Calculated properties

crystal & space group & theory & energy above hull [meV/atom] & cohesive energy [eV/atom] & density [g/cm³] & formation energy with spin-orbit coupling [eV/atom] \\
\hline
Li2PuBr6 & P-31c & r²SCAN+rVV10 & 0.0 & 3.42 & 4.86 & -1.671 \\